Task: estimate the r2SCAN result for a neutral magnesium monovacancy (VMg) (site 5 of 5) in Au1 In3 Mg12 (P4/mmm) (supercell size: 32 atoms, reference: pure elements).
Answer: E_form 0.73 eV

Task: estimate the r2SCAN result for Br4 In1 K3 (I4/mmm).
Answer: average volume per atom 36.1 A^3/atom